Computed values

[r²SCAN] Ti₃Ga₂N (P4₁32, cubic): mass density = 6.18 g/cc, E_compound − E_competing phases = 44 meV per atom, cohesive energy (E_coh) = 5.10 eV atom⁻¹, density of states at the Fermi level = 0.62 per eV per atom
[r²SCAN] Mg4Ni (I4/m): bulk modulus B = 51 GPa
[r2SCAN+rVV10] MgZn₂Se₃ (Cc, monoclinic), Vac_{Zn}⁰ defect, Zn-rich growth conditions: defect formation energy = 4.1 eV
[HSE] KSmTe₂ (R3̄m, rhombohedral): mass density = 4.99 g/cc, E_compound − E_competing phases = -141 meV per atom
[r²SCAN] monoclinic CoGe (C2/m, monoclinic), Nᵢ defect: N binding energy (one added atom) = -1.02 eV, ΔV_rel(N_i) = 10.3 Å³, change in total magnetic moment of the cell on adding one N atom = 2.16 Bohr magnetons
[r²SCAN] Mg3PaN4 (P2/c): magnetization M = 0.1 μ_B/atom
[r2SCAN+U] Gd2MoO6 (C2/c) (remark: the magnetic order is undecided): largest atomic magnetic moment = 6.84 Bohr magnetons, magnetisation μ0M = 0.00 T, energy of the lowest non-ferromagnetic order relative to the ferromagnetic state = -2 meV per magnetic atom
[r2SCANh] ordered Mg₀.₁₂₅Cd₀.₈₇₅BeSi₂As₄ (I4̄, tetragonal): calculated energy gap = 1.9 eV
[r²SCAN] Ni₃Zn (P6₃/mmc, hexagonal): largest atomic magnetic moment = 0.56 Bohr magnetons, magnetisation μ0M = 0.40 T, spin polarization ratio at the Fermi energy (absolute value) = 61 %, energy of the lowest non-ferromagnetic order relative to the ferromagnetic state = 24 meV per magnetic atom
[r²SCAN] Hf₃Co₂Au₃(202̄1) (P6̄2m, hexagonal): γ_surf = 1.9 J m⁻²
[r²SCAN] WFe₂(112̄2) (P6₃/mmc, hexagonal): γ_surf = 2.9 J m⁻²
[r2SCAN+rVV10] SrZn₂As₂ (P3̄m1, trigonal): mass density = 5.54 g/cc, E_compound − E_competing phases = -91 meV per atom, cohesive energy (E_coh) = 3.10 eV atom⁻¹